Simulation summary

crystal  system  theory  remark  result
amorphous gallium zinc oxide with an atomic Ga:Zn ratio of 1:1  Ga atom (bonded to 4 O; 3.40 Å from the defect) at an O vacancy with one H 2.2 Å away (charge -1; as H on metal; the missing O was bonded to 1 Ga and 3 Zn; the metals nearest to the vacant site are Ga at 1.5 Å, Zn at 1.7 Å, Zn at 1.8 Å, Zn at 2.0 Å and Ga at 3.3 Å)  r2SCAN meta-GGA  such values missed their lab check; a learned potential made the glass; metals trap two of the electrons  quadrupole coupling C_Q of ⁷¹Ga -18.3 MHz; field-gradient asymmetry η 0.53
amorphous indium gallium oxide with an atomic In:Ga ratio of 1:2  Ga atom (bonded to 5 O at 1.86 to 2.06 Å), quenched sample no. 6, free of defects  r2SCAN meta-GGA  such values missed their lab check; a learned potential made the glass  quadrupole coupling C_Q of ⁷¹Ga -7.1 MHz; field-gradient asymmetry η 0.64
amorphous Ga-Zn oxide (Ga:Zn = 2:1)  Ga atom (bonded to 5 O; 3.50 Å from the defect) at an O vacancy (charge 0; the missing O was bonded to 2 Ga and 1 Zn; nearest metals Ga at 1.4 Å, Zn at 1.7 Å, Ga at 1.8 Å, Zn at 3.3 Å and Ga at 3.5 Å)  HSE06 on r²SCAN geometries  such values missed their lab check; a learned potential made the glass  quadrupole coupling C_Q of ⁷¹Ga 17.3 MHz
a-In–Ga–Zn–O with cation ratio In:Ga:Zn = 1:3:2  Ga atom (bonded to 4 O at 1.80 to 1.89 Å), quenched sample no. 8, free of defects  HSE06 on r²SCAN geometries  such values missed their lab check; a learned potential made the glass  quadrupole coupling C_Q of ⁷¹Ga -17.0 MHz
amorphous Ga-Zn oxide (Ga:Zn = 5:1)  Ga atom (bonded to 4 O; 3.58 Å from the defect) at interstitial H (charge -1; as a hydroxyl; nearest metals Ga at 2.3 Å, Ga at 2.5 Å, Ga at 2.6 Å, Zn at 2.7 Å and Ga at 2.9 Å)  LAK on r²SCAN geometries  such values missed their lab check; a learned potential made the glass; metals trap two of the electrons; the sign means little, as η is near 1  quadrupole coupling C_Q of ⁷¹Ga -18.0 MHz
amorphous Ga2O3 (a-Ga2O3)  Ga atom (bonded to 4 O; 3.18 Å from the defect) at interstitial H (charge -1; as a hydroxyl; nearest metals Ga at 2.4 Å, Ga at 2.5 Å, Ga at 2.7 Å, Ga at 2.9 Å and Ga at 3.2 Å)  LAK on r²SCAN geometries  such values missed their lab check; a learned potential made the glass; metals trap two of the electrons; includes a lasting rearrangement of the glass; the sign means little, as η is near 1  quadrupole coupling C_Q of ⁷¹Ga -8.3 MHz
amorphous indium gallium oxide with an atomic In:Ga ratio of 1:5  Ga atom (bonded to 4 O; 3.36 Å from the defect) at an O vacancy (charge 0; the missing O was bonded to 3 Ga; nearest metals Ga at 1.4 Å, Ga at 1.8 Å, Ga at 2.2 Å, Ga at 3.4 Å and Ga at 3.4 Å)  HSE06 on r²SCAN geometries  such values missed their lab check; a learned potential made the glass  quadrupole coupling C_Q of ⁷¹Ga 25.3 MHz
a-In–Ga–Zn–O with cation ratio In:Ga:Zn = 2:3:1  Ga atom (bonded to 4 O at 1.79 to 1.99 Å), quenched sample no. 6, free of defects  r2SCAN meta-GGA  such values missed their lab check; a learned potential made the glass; the sign means little, as η is near 1  quadrupole coupling C_Q of ⁷¹Ga -19.4 MHz; field-gradient asymmetry η 0.97
amorphous In-Ga-Zn oxide (In:Ga:Zn = 1:2:1)  Ga atom (bonded to 4 O at 1.82 to 1.90 Å) (the lower in coupling of 2 such), defect-free, quenched sample 6  HSE06 on r²SCAN geometries  such values missed their lab check; a learned potential made the glass  quadrupole coupling C_Q of ⁷¹Ga 14.2 MHz
amorphous indium gallium oxide with an atomic In:Ga ratio of 2:1  Ga atom (neighbours O at 1.83, 1.88, 1.89 and 1.89 Å; nearest metal Ga at 3.10 Å; 1.94 Å from the defect) at an O vacancy (charge +2; the missing O was bonded to 2 In and 1 Ga; nearest metals Ga at 1.9 Å, In at 2.5 Å, In at 2.8 Å, In at 3.2 Å and In at 3.6 Å)  r2SCAN meta-GGA  such values missed their lab check; a learned potential made the glass; includes a lasting rearrangement of the glass  quadrupole coupling C_Q of ⁷¹Ga 25.2 MHz; field-gradient asymmetry η 0.30
amorphous In-Ga-Zn oxide (In:Ga:Zn = 5:1:6)  Ga atom (bonded to 4 O at 1.82 to 1.91 Å), defect-free, quenched sample 7  r2SCAN meta-GGA  such values missed their lab check; a learned potential made the glass  quadrupole coupling C_Q of ⁷¹Ga -16.3 MHz; field-gradient asymmetry η 0.44
a-In–Ga–Zn–O with cation ratio In:Ga:Zn = 1:3:6  Ga atom (bonded to 4 O; 3.95 Å from the defect) at interstitial H (charge -1; as H on metal; nearest metals Zn at 1.7 Å, Zn at 1.9 Å, Zn at 2.0 Å, Zn at 3.1 Å and Zn at 3.4 Å)  HSE06 on r²SCAN geometries  such values missed their lab check; a learned potential made the glass; usually not the lowest form at this charge; includes a lasting rearrangement of the glass; the sign means little, as η is near 1  quadrupole coupling C_Q of ⁷¹Ga 14.2 MHz
amorphous In-Ga-Zn oxide (In:Ga:Zn = 1:4:1)  Ga atom (bonded to 5 O; 3.58 Å from the defect) at an O vacancy with one H 2.6 Å away (charge -1; as H on metal; the missing O was bonded to 1 In and 2 Ga; the metals nearest to the vacant site are Ga at 1.4 Å, In at 1.9 Å, Ga at 2.1 Å, Zn at 3.1 Å and Ga at 3.4 Å)  r2SCAN meta-GGA  such values missed their lab check; a learned potential made the glass; metals trap two of the electrons, and in HSE06 such forms are almost never as stable as charge +1  quadrupole coupling C_Q of ⁷¹Ga -27.2 MHz; field-gradient asymmetry η 0.68
a-In–Ga–Zn–O with cation ratio In:Ga:Zn = 2:1:3  Ga atom (bonded to 4 O at 1.82 to 1.89 Å) (the lower in coupling of 2 such), quenched sample no. 3, free of defects  HSE06 on r²SCAN geometries  such values missed their lab check; a learned potential made the glass  quadrupole coupling C_Q of ⁷¹Ga -22.7 MHz
amorphous In-Ga-Zn oxide (In:Ga:Zn = 2:1:2)  Ga atom (bonded to 5 O; 3.38 Å from the defect) at an O vacancy holding two H (charge +2; as one H on metal and a hydroxyl; the missing O was bonded to 2 In and 1 Zn; nearest metals In at 1.8 Å, Zn at 2.5 Å, Zn at 2.7 Å, In at 2.8 Å and Zn at 3.2 Å)  r2SCAN meta-GGA  such values missed their lab check; a learned potential made the glass; the structure isn't a minimum in HSE06; includes a lasting rearrangement of the glass  quadrupole coupling C_Q of ⁷¹Ga 18.1 MHz; field-gradient asymmetry η 0.60
amorphous gallium zinc oxide with an atomic Ga:Zn ratio of 1:2  Ga atom (bonded to 4 O; 3.89 Å from the defect) at interstitial H (charge -1; as H on metal; nearest metals Zn at 1.7 Å, Zn at 1.8 Å, Zn at 1.9 Å, Zn at 2.6 Å and Zn at 3.3 Å)  r2SCAN meta-GGA  such values missed their lab check; a learned potential made the glass; usually not the lowest form at this charge; the sign means little, as η is near 1  quadrupole coupling C_Q of ⁷¹Ga 11.7 MHz; field-gradient asymmetry η 0.92